At the M06-SX level, the cesium tin antimonide CsSnSb [P3m1, No. 156] shows a theoretical minimum direct band gap of 0.517 eV.

At the GGA-PBEsol level, Zn3SeTe2 [P3m1] (remark: without LO-TO splitting) shows an ω_max(Γ) of 217 cm-1.

At the DSH level, Li₄HF₃ [Pm3̄m, No. 221] shows a theoretical band gap of 11.38 eV.

At the LDA level, Mo₄Ru₃Al intermetallic [P4/mmm, No. 123] (in the unit cell of Ta₄Ru₃Al) shows a near-Fermi-level density of states (DOS, window half-width ≈ 0.2 eV) of 1.063 states/eV per atom.

According to WC, ZrCu2Ni2Ga [Imm2] (remark: doubtful: it includes the strain energy of another functional's geometry) has a ΔE_mix vs. F4̄3m ZrNi₄Ga and F4̄3m ZrCu₄Ga of -19.78 meV atom⁻¹.

According to r2SCAN+rVV10, Ta4Ni5Ir3 [C2/m] has a formation energy of -0.33 eV atom⁻¹.

According to r²SCAN, the magnesium rhodium oxide MgRh₂O₆ [P3̄1m, No. 162] has a volume per atom of 10.6 Å³/atom.

According to HISS, Sb₂CrO₂Te₃ [I4/mmm, No. 139] has a theoretical band gap of 0.00 eV.

According to r2SCAN+D3(BJ), BaSr₄N₂S₂ [C2/m, No. 12] (remark: without LO-TO splitting) has an ω_max(Γ) of 389 cm-1.

According to GGA-PBEsol, strontium nitride [R3̄c, No. 167] has a lowest optical phonon frequency at Γ (imaginary shown as negative) of 89.79 cm-1, a mean κ_lat (T = 300 K) of 3.775 W/m·K, a κ_ph(300 K) perpendicular to the c axis of 3.574 W/m·K, a lattice thermal conductivity parallel to c (300 K) of 4.177 W/m·K and a κ_l,avg (300 K, no isotope scattering) of 3.782 W/m·K.

According to HSEsol, the titanium copper germanide TiCu₂Ge [P4/mmm, No. 123] has a volume per atom of 13.5 Å³/atom.

At the GGA-PBEsol level, BaCF [C2/m, No. 12] (+2.4% (001) biaxial strain) shows a lowest optical phonon frequency at Γ (imaginary shown as negative) of 54.00 cm-1, a ⟨ε_∞⟩ of 2.966 and a static refractive index n(0) averaged over directions of 1.722.

At the PET-OMAD-S (machine-learned potential) level, Ba₂Ag intermetallic [I4/mmm, No. 139] shows a c44 of 10.40 GPa, a Poisson's ratio (Voigt–Reuss–Hill average) of 0.232, a polycrystalline P-wave velocity of 2.338 km/s, a transverse wave speed c_T in a polycrystalline solid of 1.381 km/s and a θ_D^el of 132.3 K.

At the r²SCAN level, the strontium zinc phosphide SrZnP [C2/m, No. 12] (remark: without LO-TO splitting) shows an ω_max(Γ) of 259 cm-1.

According to r²SCAN, InCu₄Sn intermetallic [F4̄3m, No. 216] has a near-Fermi-level density of states (DOS, window half-width ≈ 0.2 eV) of 0.230 states/eV per atom.

According to r²SCAN, calcium peroxide [C2/c, No. 15] has a volume per atom of 12.4 Å³/atom.

According to SOGGA, NaAu₂PSe₄ [I222, No. 23] (at 1.5 GPa) has a lowest optical phonon frequency at Γ (imaginary shown as negative) of -35.81 cm-1.

According to PET-OMat-S (machine-learned potential), Zr₈FeNiCo₂ intermetallic [P422, No. 89] has a transverse wave speed c_T in a polycrystalline solid of 1.558 km/s and a θ_D^el of 198.9 K.

At the MS-PBEl level, the tantalum tungsten molybdenum arsenide TaWMo₂As₄ [Pmm2, No. 25] (in the unit cell of TaWMo₂P₄) shows a theoretical band gap of 0.00 eV.

According to GGA-PBEsol, the tungsten aluminum oxide WAlO₄ [Cmmm, No. 65] (+2% biaxial strain parallel to (001), zero out-of-plane strain) has a near-Fermi-level density of states (DOS, window half-width ≈ 0.2 eV) of 0.236 states/eV per atom, an E_strain of 14.22 meV atom⁻¹ and a mean in-plane stress (negative in compression) of 10.91 GPa.

At the mBEEF level, MgCdInBi intermetallic [Pmmm, No. 47] (under uniaxial strain of -2.4% in the [001] direction) shows a volume per atom of 25.0 Å³/atom.

According to HSE, V3Cr [Fm-3m] has a theoretical band gap of 0.00 eV.

According to GGA-PBEsol, Mg₄SeTe₃ [R3m, No. 160] (-2.4% biaxial strain parallel to (0001), zero out-of-plane strain) (remark: without LO-TO splitting) has an ω_max(Γ) of 321 cm-1.

According to MGGAC, FePtNi₁₀ intermetallic [C2/m, No. 12] (-2.4% strain along [010], no Poisson relaxation) has a net magnetization of 0.90 μB/atom.

According to PBEsol+U+D3(BJ)-ATM, Li2CdBr4 [P-42m] has a theoretical minimum direct band gap of 3.057 eV.

At the PET-OMAD-S+D3(BJ) (machine-learned potential) level, the aluminum telluride Al₂Te₅ [Cmc2₁, No. 36] (-1% (001) biaxial strain) shows a volume per atom of 28.4 Å³/atom.

According to TM, Al₄PN₃ [Pm3̄m, No. 221] has a m_e* of 0.26 m₀.

According to r²SCAN, Ca2Ga2Al2Se7S [Pm] has a ⟨ε_∞⟩ of 5.318 and a static refractive index n(0) averaged over directions of 2.306.

At the MEAM (force field) level, Cu3Au-type PtNi₃ (-1% (110) biaxial strain) (remark: without LO-TO splitting) shows an ω_max(Γ) of 286 cm-1.

At the GGA-PBEsol level, In2LuAlSe4S2 [P1] shows a theoretical band gap of 0.93 eV.

According to TM, Pd₉AlIn₂ intermetallic [Immm, No. 71] (+0.8% (001) biaxial strain) has a near-Fermi-level density of states (DOS, window half-width ≈ 0.4 eV) of 0.550 states/eV per atom.

According to evGW0@r2SCAN, the barium niobium oxide Ba₂Nb₂O₇ [C2/m, No. 12] has a theoretical minimum direct band gap of 5.976 eV.